When the gas-phase reaction PI3 → PI2 + I is calculated with a collision-limit estimate on PBE0-D3(BJ) (remark: not checked against measurements), the maximum possible log10 k∞ at 200 °C, k∞ in s⁻¹ is -3.0, the maximum possible log10 k∞ at 300 °C, k∞ in s⁻¹ is 0.5 and the maximum possible log10 k∞ at 400 °C, k∞ in s⁻¹ is 2.9.
We ran a collision-limit estimate on ωB97M-V//PBE0-D3(BJ) on the gas-phase reaction Mo(C4H6)(CO)4 → Mo(C4H6)(CO)3 + CO (C4H6: butadiene) (remark: not checked against measurements) and found that its maximum possible log10 k∞ at 200 °C, k∞ in s⁻¹ is 4.3, its maximum possible log10 k∞ at 300 °C, k∞ in s⁻¹ is 6.7 and its maximum possible log10 k∞ at 400 °C, k∞ in s⁻¹ is 8.4.
When the gas-phase reaction CuCl(OH2) → CuCl + H2O is calculated with a collision-limit estimate on CCSD(T)//PBE0-D3(BJ) (remark: not checked against measurements), the maximum possible log10 k∞ at 200 °C, k∞ in s⁻¹ is 2.6, the maximum possible log10 k∞ at 300 °C, k∞ in s⁻¹ is 5.0 and the maximum possible log10 k∞ at 400 °C, k∞ in s⁻¹ is 6.6.
When the gas-phase reaction SeMe(SiH3) → SeMe + SiH3 is calculated with a collision-limit estimate on CCSD(T)//PBE0-D3(BJ) (remark: not checked against measurements), the maximum possible log10 k∞ at 200 °C, k∞ in s⁻¹ is -16.2, the maximum possible log10 k∞ at 300 °C, k∞ in s⁻¹ is -10.4 and the maximum possible log10 k∞ at 400 °C, k∞ in s⁻¹ is -6.3.
When the gas-phase reaction Co(CO)2(NO)(thf) → Co(CO)(NO)(thf) + CO (thf: tetrahydrofuran) is calculated with a collision-limit estimate on r2SCAN-D4//PBE0-D3(BJ) (remark: not checked against measurements; the functionals disagree widely; the program warned about an electronic state), the maximum possible log10 k∞ at 200 °C, k∞ in s⁻¹ is 0.7, the maximum possible log10 k∞ at 300 °C, k∞ in s⁻¹ is 3.7 and the maximum possible log10 k∞ at 400 °C, k∞ in s⁻¹ is 5.8.
When the gas-phase reaction BMe2(CH2Ph) → BMe2 + CH2Ph is calculated with a collision-limit estimate on r2SCAN-D4//PBE0-D3(BJ) (remark: not checked against measurements), the maximum possible log10 k∞ at 200 °C, k∞ in s⁻¹ is -18.3, the maximum possible log10 k∞ at 300 °C, k∞ in s⁻¹ is -11.6 and the maximum possible log10 k∞ at 400 °C, k∞ in s⁻¹ is -6.9.
We ran a collision-limit estimate on ωB97M(2)//PBE0-D3(BJ) on the gas-phase reaction SiMe3(CH2SiMe3) → SiMe3 + CH2SiMe3 (remark: not checked against measurements) and found that its maximum possible log10 k∞ at 200 °C, k∞ in s⁻¹ is -22.5, its maximum possible log10 k∞ at 300 °C, k∞ in s⁻¹ is -14.9 and its maximum possible log10 k∞ at 400 °C, k∞ in s⁻¹ is -9.6.
When the gas-phase reaction [ZrF4]2 → 2 ZrF4 is calculated with a collision-limit estimate on r2SCAN-D4//PBE0-D3(BJ) (remark: not checked against measurements), the maximum possible log10 k∞ at 200 °C, k∞ in s⁻¹ is 6.9, the maximum possible log10 k∞ at 300 °C, k∞ in s⁻¹ is 8.8 and the maximum possible log10 k∞ at 400 °C, k∞ in s⁻¹ is 10.1.
We ran a collision-limit estimate on ωB97M(2)//PBE0-D3(BJ) on the gas-phase reaction CoCp(CO)(py) → CoCp(py) + CO (py: pyridine) (remark: not checked against measurements; a ground state's spin is unsure) and found that its maximum possible log10 k∞ at 200 °C, k∞ in s⁻¹ is 3.7, its maximum possible log10 k∞ at 300 °C, k∞ in s⁻¹ is 6.0 and its maximum possible log10 k∞ at 400 °C, k∞ in s⁻¹ is 7.7.
When the gas-phase reaction Zn(NEt2)2 → Zn(NEt2) + NEt2 is calculated with a collision-limit estimate on PBE0-D3(BJ) (remark: not checked against measurements), the maximum possible log10 k∞ at 200 °C, k∞ in s⁻¹ is -11.4, the maximum possible log10 k∞ at 300 °C, k∞ in s⁻¹ is -5.8 and the maximum possible log10 k∞ at 400 °C, k∞ in s⁻¹ is -1.9.
We ran a collision-limit estimate on ωB97M(2)//PBE0-D3(BJ) on the gas-phase reaction Zr(nPr)(NMe2)3 → Zr(NMe2)3 + nPr (remark: not checked against measurements) and found that its maximum possible log10 k∞ at 200 °C, k∞ in s⁻¹ is -12.4, its maximum possible log10 k∞ at 300 °C, k∞ in s⁻¹ is -6.7 and its maximum possible log10 k∞ at 400 °C, k∞ in s⁻¹ is -2.8.
When the gas-phase reaction [Be(OEt)2]2 → 2 Be(OEt)2 is calculated with a collision-limit estimate on ωB97M(2)//PBE0-D3(BJ) (remark: not checked against measurements), the maximum possible log10 k∞ at 200 °C, k∞ in s⁻¹ is -5.1, the maximum possible log10 k∞ at 300 °C, k∞ in s⁻¹ is -0.5 and the maximum possible log10 k∞ at 400 °C, k∞ in s⁻¹ is 2.6.
When the gas-phase reaction [Ag(NMe2)]2 → 2 Ag(NMe2) is calculated with a collision-limit estimate on PBE0-D3(BJ) (remark: not checked against measurements), the maximum possible log10 k∞ at 200 °C, k∞ in s⁻¹ is -0.9, the maximum possible log10 k∞ at 300 °C, k∞ in s⁻¹ is 2.6 and the maximum possible log10 k∞ at 400 °C, k∞ in s⁻¹ is 5.1.
When the gas-phase reaction GaMe2(NMe2) → GaMe2 + NMe2 is calculated with a collision-limit estimate on PBE0-D3(BJ) (remark: not checked against measurements), the maximum possible log10 k∞ at 200 °C, k∞ in s⁻¹ is -15.5, the maximum possible log10 k∞ at 300 °C, k∞ in s⁻¹ is -9.4 and the maximum possible log10 k∞ at 400 °C, k∞ in s⁻¹ is -5.1.
We ran a collision-limit estimate on ωB97M(2)//PBE0-D3(BJ) on the gas-phase reaction Zn(NMe2)(OH) → Zn(OH) + NMe2 (remark: not checked against measurements) and found that its maximum possible log10 k∞ at 200 °C, k∞ in s⁻¹ is -13.3, its maximum possible log10 k∞ at 300 °C, k∞ in s⁻¹ is -7.8 and its maximum possible log10 k∞ at 400 °C, k∞ in s⁻¹ is -3.9.
When the gas-phase reaction BiCl2(NEt2) → BiCl2 + NEt2 is calculated with a collision-limit estimate on ωB97M(2)//PBE0-D3(BJ) (remark: not checked against measurements), the maximum possible log10 k∞ at 200 °C, k∞ in s⁻¹ is -2.0, the maximum possible log10 k∞ at 300 °C, k∞ in s⁻¹ is 1.8 and the maximum possible log10 k∞ at 400 °C, k∞ in s⁻¹ is 4.4.